Simulation summary

| compound | symmetry | case | method | average outward breathing displacement of the defect's nearest neighbours [Å] | maximum host-atom displacement [Å] |
|---|---|---|---|---|---|
| Ag6InSn | P4/mmm, tetragonal | V_Ag^0 (next to 8 Ag and 4 In), supercell size: 32 atoms | PBE | -0.038 | 0.040 |
| Pt5Ni3Ge2Si6 | Pm, monoclinic | V_Si^0 (site 6 of 6), supercell size: 32 atoms | PBE | 0.022 | 0.150 |
| gallium(III) arsenide | Cmc2_1, orthorhombic | V_As^0, biaxially strained by +1% in the (10-10) plane, cell of 32 atoms | PBEsol | -0.198 | 0.781 |
| ordered Hf0.5Ti0.5C | R-3m, rhombohedral | V_Ti^0, supercell size: 28 atoms | PBE | 0.104 | 0.110 |
| Ga2BAs3 | Cm, monoclinic | V_As^0 (next to 2 B and 2 Ga), supercell size: 30 atoms | PBE | 0.051 | 0.607 |
| GeSi5 | Imm2, orthorhombic | V_Si^0 (next to 2 Ge and 2 Si), supercell size: 30 atoms | PBEsol | -0.278 | 0.432 |
| HfNi5 | F-43m | neutral Ni vacancy (16-fold site), 24-atom cell | PBEsol | 0.015 | 0.026 |
| HfTiCO | R3m, rhombohedral | V_Hf^0, supercell size: 28 atoms | r2SCAN | 0.114 | 0.177 |
| ordered LiCuSe0.5Te0.5 | P4mm, tetragonal | V_Te^0, supercell size: 24 atoms | r2SCAN | -0.125 | 0.293 |
| GaAlO3 | Cm, monoclinic | Al_Ga^0 (4-fold site), supercell size: 30 atoms | PBE | -0.069 | 0.071 |
| CuAg7O4 | R-3m | neutral Cu-on-Ag antisite (site 3 of 3), 24-atom cell | PBE | -0.228 | 0.228 |
| jacutingaite (Pt2HgSe3) | - | V_Pt^0 (6-fold site), supercell size: 36 atoms | LDA | 0.130 | 0.132 |
| ordered Hf0.5Ti0.5Si1.5Ge0.5 | Cm, monoclinic | V_Si^0 (next to 1 Ge, 1 Si and 4 Ti), supercell size: 24 atoms | r2SCAN | -0.054 | 0.336 |
| Rb2Li2SeS | P21/m | neutral S vacancy, 24-atom cell | r2SCAN | 0.087 | 0.092 |
| antimony selenobromide | Pnma, orthorhombic | Se_Br^0, supercell size: 24 atoms | PBE+D3(BJ) | -0.157 | 0.159 |
| ordered Si0.5Ge0.5 | Cm, monoclinic | V_Ge^0 (site 3 of 4), 32-atom supercell under -2% (11-20) biaxial strain ({110} of the parent cubic lattice) | PBEsol | -0.468 | 0.850 |
| ordered Ga0.5Al0.5P | R3m, rhombohedral | Al_Ga^0, supercell size: 28 atoms | PBEsol | 0.006 | 0.006 |
| rock-salt NaCl | Fm-3m, cubic | V_Na^0, supercell size: 32 atoms | PBEsol | 0.084 | 0.084 |
| ordered Ge0.75Si0.25O2 | Immm, orthorhombic | V_O^0 (site 3 of 3), supercell size: 36 atoms | r2SCAN | -0.081 | 0.103 |
| ZrSeTe | P3m1, trigonal | V_Zr^0, supercell size: 27 atoms | PBE+D3(BJ) | -0.061 | 0.093 |
| ordered Sc0.75Al0.25N | C2/m, monoclinic | V_N^0 (next to 1 Al and 5 Sc), supercell size: 32 atoms | r2SCAN | 0.075 | 0.123 |
| AlBN2 | P3m1, trigonal | V_N^0 (next to 1 Al and 3 B), biaxially strained by -1% in the (0001) plane, cell of 36 atoms | PBEsol | 0.083 | 0.378 |
| ordered In0.375Ga0.25Al0.375N | P3m1, trigonal | V_N^0 (next to 1 Ga and 3 In), supercell size: 48 atoms | PBE | -0.035 | 0.323 |
| ordered NiGe0.5Si0.5 | P2_1/m, monoclinic | V_Ni^0 (site 1 of 2), supercell size: 32 atoms | PBE | -0.040 | 0.126 |
| ordered Sn0.125Ge0.25Si0.625 | R3m, rhombohedral | V_Sn^0, supercell size: 32 atoms | PBE | -0.526 | 0.705 |
| ordered W0.5Mo0.5Se0.25Te1.75 | Pm, monoclinic | V_Te^0 (site 5 of 7), supercell size: 24 atoms | r2SCAN+rVV10 | -0.042 | 0.122 |
| In3AlSb4 | P3m1 | neutral Sb-on-In antisite (site 3 of 3), 32-atom cell | PBEsol | 0.126 | 0.142 |
| ordered MgSn0.5Si0.5N2 | I-4, tetragonal | V_Mg^0 (site 2 of 2), supercell size: 32 atoms | PBE | 0.202 | 0.204 |
| ordered AlP0.25As0.5Sb0.25 | Pm, monoclinic | V_As^0 (site 2 of 2), supercell size: 32 atoms | PBE | -0.125 | 0.871 |
| ordered Na0.5Li0.5Ta0.5Nb0.5O3 | R3, rhombohedral | Nb_Na^0, supercell size: 40 atoms | PBEsol | -0.206 | 0.292 |
| ordered In0.5Al0.5As0.5Sb0.5 | Pmm2, orthorhombic | In_Sb^0, supercell size: 32 atoms | PBE | -0.016 | 0.375 |
| In5As2Sb3 | Cm | neutral In vacancy (site 5 of 5), 30-atom cell | r2SCAN | -0.669 | 2.423 |